Simulation summary

Bi3Sb in R3m, +1.5% biaxial strain parallel to (0001); DFT-PBEsol; lattice parameter along the a axis 4.546 Å; lattice parameter c 22.63 Å; theoretical density 9.208 g/cm3; nearest-neighbor distance averaged over all atoms 3.059 Å; d_min(Sb–first shell) 3.033 Å; longest Sb bond length in the first coordination shell 3.385 Å
ordered In0.5Ga0.5Se in R3m, at the lattice parameters of InGaS2; PBE+D3(BJ); nearest-neighbor distance averaged over all atoms 2.515 Å; avg. NN distance at the Se site (3 neighbors) 2.518 Å
SnPtS4 in P-3m1, +0.75% biaxial strain parallel to (0001); PBE0; theoretical direct band gap 2.710 eV
MgSnSiO5 in Amm2, under uniaxial strain of +1.6% in the [001] direction; DFT-PBE; V/N 12 Å3/atom